Calculated properties

We ran transition-state theory on RPBE//r2SCAN+rVV10 on the etch step (*O)3Si(CH3) + H2O(g) → (*O)2Si(CH3)(OH) + *OH (H2O breaking the Si-O back bond) on α-cristobalite SiO2(101) slab terminated by 4.9 single Si–OH groups per nm² of surface (A_cell = 1.63 nm²) (remark: r2SCAN+rVV10 missed its lab check on barriers) and found that its log₁₀ of the surface reaction rate constant k (s⁻¹) from the adsorbed state at 25 °C is -24.3, its log₁₀ of the surface reaction rate constant k (s⁻¹) from the adsorbed state at 250 °C is -8.6 and its log₁₀ of the surface reaction rate constant k (s⁻¹) from the adsorbed state at 600 °C is -0.2.